Calculated properties

Formula & Space group & System & Method & Remark & Result \\
\hline
amorphous 3:2:1 indium-gallium-zinc oxide & - & O atom (bonded to 2 In and 1 Zn; 3.55 Å from the defect) at interstitial H (charge -1; as a hydroxyl; nearest metals Ga at 2.4 Å, Zn at 2.6 Å, In at 2.7 Å, Ga at 2.8 Å and In at 2.9 Å) & HSE06 on r2SCAN geometries & such values missed their lab check; a learned potential made the glass; it may ionize in a larger cell; metals trap two of the electrons, and in HSE06 such forms are almost never as stable as charge +1 & quadrupole coupling C_Q of ¹⁷O 5.88 MHz \\
amorphous 1:2:1 indium-gallium-zinc oxide & - & O atom (neighbours Ga at 1.86 Å (which has 5 O), Zn at 1.88 Å (4 O), In at 2.20 Å (5 O); 3.08 Å from the defect) at an O vacancy (charge 0; the missing O was bonded to 3 In; nearest metals In at 1.8 Å, In at 2.0 Å, In at 2.6 Å, Ga at 3.4 Å and Ga at 4.0 Å), 1 eV broadening, energy scale calibrated to ZnO's measured peak & r2SCAN with a full core hole & such values missed their lab check; a learned potential made the glass; includes a lasting rearrangement of the glass & peak energy of the O K-edge absorption (5th of 5 peaks) 543.0 eV \\
Si–Sn bond cleavage in SiF$_3$-SnH$_3$ (a cluster model of SiGeSn) by HF$_2$⁻ in aqueous solution & - & 3 further explicit waters, etchant at 1 mol/L, associative path & LC-ωPBE-D3(BJ)/SMD//B3LYP-D4 & this method missed its lab check; rough, as its top isn't a saddle & Gibbs energy barrier at 25 °C (largest rise from the reactants or any minimum reached first) 26.7 kJ/mol; log10 of the Eyring rate per bond in s⁻¹ (25 °C, 1 mol/L of etchant) 8.1 \\
low-density amorphous InGaZnO$_4$ (4.75 g/cm³) & - & O atom (bonded to 2 In and 1 Ga; 3.94 Å from the defect) at an O vacancy (charge 0; the missing O was bonded to 2 In and 1 Zn; nearest metals Zn at 1.6 Å, In at 1.9 Å, In at 2.5 Å, Ga at 3.0 Å and Ga at 3.5 Å) & r2SCAN meta-GGA & such values missed their lab check; a learned potential made the glass & quadrupole coupling C_Q of ¹⁷O 4.04 MHz; field-gradient asymmetry η 0.58 \\
the aqueous cleavage of the Si-N bond of Si(OH)3-NHSiH3 (a cluster model of silicon nitride) by water (helped by H2SO4) & - & 3 further explicit waters, etchant at 1 mol/L, its parts already together, associative path & LC-ωPBE-D3(BJ)/SMD//B3LYP-D4 & this method missed its lab check; ωB97M-V's Si-N barriers are far below those from measured etch rates & Gibbs energy barrier at 25 °C (largest rise from the reactants or any minimum reached first) 28.3 kJ/mol; log10 of the Eyring rate per bond in s⁻¹ (25 °C, 1 mol/L of preassociated etchant) 7.8 \\
gas-phase oxidative addition Pt(CH3)2(cod) + CH3OH → PtH(CH3O)(CH3)2(cod) & - & cod: 1,5-cyclooctadiene & ωB97X-D3(BJ) & the path may end in a higher isomer of the product & Hirshfeld charge on the Pt in the product 0.51 e \\
c-silicon & - & substitutional Al atom neighboring a substitutional N atom, charge -1, spin 1/2, about Cs symmetry, nucleus: N with 2 Si at 1.79 Å and 1 Al at 1.95 Å, part of the defect, 3.03 Å from the atom with the most spin & r2SCAN on HSE06 geometries & in a test radical the isotropic part was over 25% off the all-electron value & isotropic ¹⁴N hyperfine coupling a 39.6 MHz; axial ¹⁴N hyperfine coupling b (A∥ = a + 2b) 2.84 MHz \\
clean TiN(100) & - & reaction Ru(EtCp)(dmpd) → Ru(dmpd)* + EtCp* (Ru(EtCp)(dmpd) = (2,4-dimethylpentadienyl)(ethylcyclopentadienyl)ruthenium) at a full inhibitor layer of butanal (bound by butanal → C4H7O* + ½ H2; 5.6 per nm²), 1.78 nm² cell & optB88-vdW//r2SCAN+rVV10 & not checked against measurements; a surface atom is drawn up, over an unknown barrier; from a constrained structure, not a true saddle & transition-state energy (relative to the separated reactants) 6.05 eV; activation barrier (from the adsorbed state) 6.90 eV; shift of the transition-state energy by the inhibitor (inhibited less uninhibited surface, each at its best site) 5.86 eV \\
amorphous 4:2:3 indium-gallium-zinc oxide & - & In atom (bonded to 4 O; to 5 O without the defect; 3.08 Å from the defect) at an O vacancy (charge +2; the missing O was bonded to 2 In and 2 Zn; nearest metals Zn at 2.3 Å, In at 2.5 Å, Zn at 2.6 Å, In at 3.1 Å and In at 3.3 Å) & r2SCAN meta-GGA & such values missed their lab check, which had only other elements; a learned potential made the glass & quadrupole coupling C_Q of ¹¹⁵In 360 MHz; field-gradient asymmetry η 0.55 \\
MgCp2 adsorbed on Ge(100)-(2×1), with one H on each dimer atom & - & coverage 0.78 per nm², intact & RPBE-D3//r2SCAN+rVV10 & not checked against measurements & adsorption energy (negative if bound) -0.49 eV \\
model SiOCH: methylated a-SiO$_2$, 2.8 Si-CH$_3$ nm⁻², 1.4 OH nm⁻² & - & reaction O-H* + RuCpEt(CO)2 → O-RuEt(CO)2* + CpH (RuCpEt(CO)2 = dicarbonyl(cyclopentadienyl)(ethyl)ruthenium) at a full inhibitor layer of bis(dimethylamino)dimethylsilane (bound by SiMe2(NMe2)2 + H* → SiC4H12N* + C2H7N; 0.7 per nm²), 1.45 nm² cell & ωB97M-V//r2SCAN+rVV10 & not checked against measurements; one patch of a glass that a learned potential made; the slab may have a lower form & transition-state energy (relative to the separated reactants) 1.40 eV; activation barrier (from the adsorbed state) 2.15 eV; shift of the transition-state energy by the inhibitor (inhibited less uninhibited surface, each at its best site) 0.58 eV; reaction energy (from the separated reactants to the adsorbed products) 0.93 eV; reaction energy (from the separated reactants to the separated products) 1.98 eV \\
splitting of chemisorbed MoOBr$_4$ into adsorbed MoBr$_4$ and an oxygen adatom on Si-terminated Mo$_3$Si(110) & - & - & RPBE//rev-vdW-DF2 & this method puts whole depositions too far uphill & reaction energy (each species adsorbed separately) -0.20 eV \\
aluminum nitride (AlN) & P6$_3$mc, #186 & perfect 1/3⟨11-20⟩ basal screw dislocation, Burgers vector 1/3⟨11-20⟩, line along ⟨11-20⟩, core structure: glide set, reconstructed with a double period, dipole array with cores 15 Å apart & r2SCAN meta-GGA & not checked against measurements & smallest bond angle (at the core) 86 degrees; largest bond angle (at the core) 132 degrees; lowest change in an atom's Voronoi volume from the bulk (at the core) -8.9 %; highest change in an atom's Voronoi volume from the bulk (at the core) 20.6 % \\
wurtzite CoO(0001) with 5.7 bridging OH per nm² (a model of cobalt's native oxide) & - & (cyclopentadienyl)trimethoxohafnium adsorbed, 1.40 nm² cell & rev-vdW-DF2//r2SCAN+rVV10 & not checked against measurements; includes a rearrangement of the surface; this method nearly closes the oxide's gap & molecular adsorption energy (negative if bound) -1.89 eV \\
iron-doped ZrO$_2$ in the polar Pca2_1 phase, Fe on 12.5% of cation sites with compensating V_O on 3.12% of O sites & - & stress-free, one quasi-random Zr28Fe4O62 cell & DFT (PBEsol) & not checked against measurements & Hill bulk modulus 177 GPa; Hill shear modulus 76 GPa \\
bare W(110) & - & inhibitor layer of ethanol (bound by EtOH → C2H5O* + ½ H2), 1.48 nm² cell & rev-vdW-DF2//r2SCAN+rVV10 & r2SCAN+rVV10 missed its lab check on layers' densities and losses & reaction energy per added molecule (from 0 to 0.7 per nm²) -1.68 eV; reaction energy per added molecule (from 0.7 to 1.3 per nm²) -1.54 eV; reaction energy per added molecule (from 1.3 to 2.7 per nm²) -1.56 eV; reaction energy per added molecule (from 2.7 to 3.4 per nm²) -1.58 eV; reaction energy per added molecule (from 3.4 to 4.7 per nm²) -1.36 eV; reaction energy per added molecule (from 4.7 to 5.4 per nm²) -0.89 eV \\
conversion of H$_2$O and GeF(OH)$_2$(SiH$_3$) to GeF(OH)$_3$ and SiH$_4$ in an aqueous medium & - & undissociated molecules at 1 mol/L in pure water, no explicit solvent & r2SCAN-D4/SMD//B3LYP-D4 & checked against only a few measurements & Gibbs energy of reaction at 25 °C -20.4 kJ/mol \\
solid Ti(C5H4tBu)2Cl2 & - & molecular crystal, space group P21, 2 formula units per primitive cell & PBE0-D4//rev-vdW-DF2 & the same calculation in rev-vdW-DF2 missed its lab check on differences between like compounds & static sublimation energy (no vibrations) 124.4 kJ/mol; sublimation enthalpy at 298 K (estimated as the static energy minus 2RT) 119.5 kJ/mol; D4 dispersion part of the static sublimation energy 118.4 kJ/mol \\
gaseous Ni(O)H & - & name: hydridooxonickel & ωB97M-V//ωB97X-D3(BJ) & - & Ni 3d share of the extra electron's orbital in the relaxed anion 73 %; Ni 4s share of the extra electron's orbital in the relaxed anion 19 %; O 2p share of the extra electron's orbital in the relaxed anion 7 %; root-mean-square radius of the extra electron's orbital in the relaxed anion 1.0 Å \\
ZnEt2 adsorbed on bare GaAs(110) & - & coverage 0.74 per nm², intact & r2SCAN+rVV10 & this method missed its lab check; at best metastable, as a reacted form is lower in r2SCAN+rVV10 & adsorption energy (negative if bound) -1.00 eV \\
clean (111) surface of copper & - & reaction Hf(MeCp)2Me(OMe) → Hf(MeCp)2(OMe)* + Me* (Hf(MeCp)2Me(OMe) = methoxo(methyl)bis(methylcyclopentadienyl)hafnium), 1.48 nm² cell & RPBE//r2SCAN+rVV10 & r2SCAN+rVV10 missed its lab check on barriers; from a constrained structure, not a true saddle & activation barrier (from the adsorbed state) 0.65 eV; transition-state energy (relative to the separated reactants) 1.24 eV \\
amorphous 1:1:2 indium-gallium-zinc oxide & - & In atom (bonded to 4 O and 1 H; to 5 O without the defect; 2.21 Å from the defect) at an O vacancy holding one H (charge +1; as H on metal; the missing O was bonded to 1 In, 1 Ga and 2 Zn; nearest metals Zn at 2.0 Å, Zn at 2.0 Å, In at 2.2 Å, Ga at 2.5 Å and Zn at 3.4 Å) & r2SCAN meta-GGA & not checked against measurements; a learned potential made the glass; without the cell's charged background, about 0.2 eV higher per unit of positive charge; with the core hole its sign may differ & initial-state In 1s binding-energy shift (relative to its element's mean in the defect-free film) 0.82 eV; initial-state In 1s binding-energy shift (relative to the same atom without the defect) 0.53 eV \\
amorphous indium-gallium oxide (1:5 In:Ga) & - & In atom (with a share of the trapped electrons; neighbours O at 2.09, 2.12 and 2.19 Å; nearest metal Ga at 2.48 Å; 2.64 Å from the defect) at interstitial H (charge -1; as a hydroxyl; nearest metals Ga at 2.3 Å, Ga at 2.4 Å, In at 2.6 Å, Ga at 2.8 Å and Ga at 3.0 Å) & r2SCAN ΔSCF & not checked against measurements; a learned potential made the glass; metals trap two of the electrons, and in HSE06 such forms are almost never as stable as charge +1; without the cell's charged background, about 0.2 eV higher per unit of positive charge & core-level In 3d binding-energy shift (relative to its element's mean in the defect-free film) -0.25 eV \\
elementary step Ta(cyclo[CCHCHCHCH])(CO)$_4$* → Ta(CO)$_4$* + cyclo[CCHCHCHCH]* over TaSi$_2$(10$\bar{1}$2) with Si termination & - & - & optB88-vdW//rev-vdW-DF2 & the same calculation in rev-vdW-DF2 missed its lab check; the surface itself rearranges; the barrier may be far too high, as the path may not begin at the reactant's lowest pose & activation barrier from the adsorbed reactant 1.00 eV \\
gallium antimonide (GaSb) & F$\bar{4}$3m, #216 & (111) CTB, a rotation twin, under 3% tensile strain along the plane's normal, counting the work against that constant stress & r2SCAN meta-GGA & not checked against measurements & fault energy 18.5 mJ/m² \\
gaseous As(SiH3)2⁺ & - & singlet, rearranged, cation of: bis(silyl)arsenic & ωB97X-D3(BJ) & - & Hirshfeld charge on the As atom 0.17 e \\
perovskite SrTiO3 with 1 Al for Ti and 1 F for O in 4 formula units & - & lowest arrangement found, stress-free, space group P4 & r2SCAN+rVV10 & not checked against measurements & share of O in the valence band edge 0.98; share of Ti in the conduction band edge 0.96 \\
HfCl4 adsorbed on bare α-Al2O3(0001) & - & coverage 0.73 per nm², intact & RPA@PBEsol//r2SCAN+rVV10 & not checked against measurements; at best metastable, as a reacted form is lower in r2SCAN+rVV10 & adsorption energy (negative if bound) -4.03 eV \\
amorphous 2:1:2 indium-gallium-zinc oxide & - & Ga atom (with a share of the trapped electrons; neighbours O at 1.86, 1.87 and 1.96 Å; nearest metal Zn at 2.47 Å; 4.33 Å from the defect) at an O vacancy holding one H (charge -1; as H on metal; the missing O was bonded to 2 In and 2 Zn; nearest metals Zn at 2.0 Å, In at 2.1 Å, In at 2.3 Å, Zn at 2.4 Å and Ga at 2.7 Å) & r2SCAN ΔSCF & not checked against measurements; a learned potential made the glass; it may ionize in a larger cell; metals trap two of the electrons, and in HSE06 such forms are almost never as stable as charge +1; without the cell's charged background, about 0.2 eV higher per unit of positive charge & core-level Ga 2p binding-energy shift (relative to its element's mean in the defect-free film) -0.60 eV \\
single Pt atom on free-standing monolayer 1H-MoS$_2$ with a V_MoS6 vacancy complex (one Mo and its six S neighbours missing) & - & - & rev-vdW-DF2 on r2SCAN+rVV10 geometries & the same calculation in r2SCAN+rVV10 missed its lab check; the empty opening is metastable & binding energy (at its deepest site, against the free atom, positive if bound) 8.06 eV; energy relative to an adatom on the pristine sheet (at its deepest site) -4.98 eV \\
reaction Al(CH3CH(CH2)CH3)(EtCp)* → Al(CH3CH(CH2)CH3)* + (EtCp)* on Al/Ir-terminated IrAl(110) & - & - & rev-vdW-DF2 & this method puts whole depositions too far uphill & reaction energy (each species adsorbed separately) -0.01 eV \\
the gas-phase protolysis Ga(CH3)3 + CH3OH → Ga(CH3O)(CH3)2 + CH4 & - & - & ωB97M-V//ωB97X-D3(BJ) & - & Eckart tunneling factor at the highest transition state (100 °C) 3.6; Eckart tunneling factor at the highest transition state (200 °C) 2.1; Eckart tunneling factor at the highest transition state (300 °C) 1.7; Eckart tunneling factor at the highest transition state (400 °C) 1.5 \\